Computed values

Calculations on CoFe (Pm-3m) (+2% uniaxial strain along [111]) with RPBE yield a net magnetization of 2.28 μ_B/atom. As measured, unstrained CoFe (Pm-3m) has a saturation moment per atom of 2.4 μB (nearly complete atomic order).